Computed values

| Formula | Space group | System | Method | Remark | Result |
|---|---|---|---|---|---|
| ordered Zr₀.₅Ti₂.₅Sn | I4/mmm, No. 139 | - | r2SCAN meta-GGA | doubtful: the cell and its end members may not have kept one structure | ΔE_mix vs. Pm3̄m Ti₃Sn and Pm3̄m Zr₃Sn 21.99 meV per atom |
| TiSi | P4/mmm, No. 123 | in the unit cell of TiAl | r2SCAN meta-GGA | - | ρλ product along [001] 11.85 10⁻¹⁶ Ω m² |
| Yb₂BiTe | R3̄m, No. 166 | - | DFT (PBEsol) | - | D_calc 9.414 g/cm^3; mean nearest-neighbour (NN) spacing 3.106 Å |
| PbAt₂ | P6₃mc, No. 186 | - | r²SCAN+rVV10 | without LO-TO splitting | ω_max(Γ) 111 cm^-1 |
| NaAuBaTeSe | P2 | - | DFT (PBEsol) | - | mean atomic volume 31.7 Å3/atom |
| CaGa3Al4 | P4/mmm | on the lattice of SrGa3Al4 | r2SCAN meta-GGA | - | electronic density of states near the Fermi level (within about 0.2 eV) 0.233 states/eV per atom |
| As₂STeSe | P2/m, No. 10 | - | rVV10 | - | Hill-averaged shear modulus GH 23.44 GPa; VRH Young's modulus 58.68 GPa; ν (Hill average) 0.252; polycrystalline longitudinal sound velocity 3.706 km s⁻¹; aggregate shear-wave velocity VS 2.134 km s⁻¹ |
| Ti₃Zn | P6₃/mmc, No. 194 | - | r2SCAN meta-GGA | - | wavenumber of the lowest-lying optical phonon at the Brillouin zone centre (negative if imaginary) 121.0 cm^-1 |
| In₅Sb₃Se₃ | Pmm2, No. 25 | - | HSE06 hybrid DFT | - | D_calc 5.154 g/cm^3; mean nearest-neighbour (NN) spacing 2.661 Å; cell parameter a 4.450 Å; unit-cell parameter b 13.30 Å; unit-cell edge length c 6.405 Å; mean distance d_avg of the 4 nearest atoms from the In site 2.743 Å |
| α-SnS | Pnma, No. 62 | at 2 gigapascals | r2SCAN meta-GGA | without LO-TO splitting | ω_max(Γ) 295 cm^-1 |
| ScRuZn₂ | I4/mmm, No. 139 | - | HSEsol | - | calculated band-gap energy 0.00 eV |
| W₃Rh₅ | Amm2, No. 38 | at 6 gigapascals | r2SCAN meta-GGA | - | wavenumber of the lowest-lying optical phonon at the Brillouin zone centre (negative if imaginary) 100.3 cm^-1 |
| ordered CoS₀.₅Te₀.₅ | P4̄m2, No. 115 | - | DFT (PBEsol) | without LO-TO splitting | ω_max(Γ) 503 cm^-1 |
| Mg₃Zn₃S₄Se₂ | P3m1, No. 156 | - | SCAN | doubtful: it includes the strain energy of another functional's geometry | formation enthalpy -1.24 eV atom⁻¹ |
| Ga₄B₃Sb₇ | R3m, No. 160 | - | r2SCAN meta-GGA | - | formation enthalpy 0.17 eV atom⁻¹ |
| Be₆S₅O | P31m, No. 157 | - | HSE06 hybrid DFT | - | calculated band-gap energy 4.42 eV |
| InAl₅GaP₄Sb₃ | Cm, No. 8 | - | DFT (PBEsol) | - | mean atomic volume 24.3 Å3/atom |
| Ti2TaZn | P4/mmm | - | PET-OMat-S (machine-learned potential) | - | formation enthalpy -0.09 eV atom⁻¹ |
| NiCu₂ | I4/mmm, No. 139 | - | vdW-DF-C09 | without LO-TO splitting | ω_max(Γ) 293 cm^-1 |
| Ir₂Cu₂Pd | R3̄m, No. 166 | - | DFT-LDA | - | electronic density of states near the Fermi level (within about 0.2 eV) 0.723 states/eV per atom |
| NbIrPb | F-43m | - | GW (G₀W₀@HSE06) | - | calculated lowest direct band-gap energy E_dir 1.897 eV |
| Sr₂H₃F | Pn3̄m, No. 224 | - | HSE06 hybrid DFT | - | calculated band-gap energy 3.04 eV |
| CuNiSn₄ | R3̄m, No. 166 | - | HSE06 hybrid DFT | - | mean atomic volume 21.1 Å3/atom |
| TiVGe₂Si₂ | C2, No. 5 | - | r2SCAN meta-GGA | - | D_calc 5.869 g/cm^3; mean nearest-neighbour (NN) spacing 2.535 Å; cell parameter a 4.782 Å; unit-cell parameter b 8.316 Å; unit-cell edge length c 4.890 Å; angle β between the conventional lattice vectors a and c 119.1 ° |
| ordered HgSe₀.₇₅Te₀.₂₅ | R3m, No. 160 | - | BEEF-vdW | - | wavenumber of the lowest-lying optical phonon at the Brillouin zone centre (negative if imaginary) 14.19 cm^-1 |
| NbMoPt6 | P-6m2 | - | HSE06 hybrid DFT | - | electronic density of states near the Fermi level (within about 0.4 eV) 0.409 states/eV per atom; Hill-averaged shear modulus GH 113.1 GPa; VRH Young's modulus 300.0 GPa; Γ-point frequency of the computational cell's topmost phonon branch 194.0 cm^-1; ΔE_mix vs. P63/mmc MoPt₃ and P63/mmc NbPt₃ -1.815 meV per atom; ν (Hill average) 0.327 |
| AgSbSn₂ | P4/mmm, No. 123 | - | PET-OMat-S (machine-learned potential) | - | formation enthalpy 0.10 eV atom⁻¹ |
| Cd5S2SeTe2 | R3m | - | DFT (PBEsol) | - | mean atomic volume 29.0 Å3/atom |
| BSF | Amm2, No. 38 | - | rVV10 | - | mean atomic volume 17.2 Å3/atom |
| ordered Sr₂Cd₀.₅Hg₀.₅As₂ | Cm, No. 8 | +0.5% isotropic strain within the (001) plane | DFT (PBEsol) | - | strain energy 0.376 meV per atom; half-trace of the in-plane stress tensor (compression negative) 0.430 GPa |
| tetradymite-type Bi₂Te₂Se | - | uniaxial [11̄00] strain of -3% | rVV10 | - | strain energy 4.852 meV per atom; tension-positive uniaxial stress -1.507 GPa |
| La₂Bi₂O₄SeS | Pm, No. 6 | - | r²SCAN+D4 | doubtful | hole effective mass (harmonic mean over directions) 1.483 m₀ |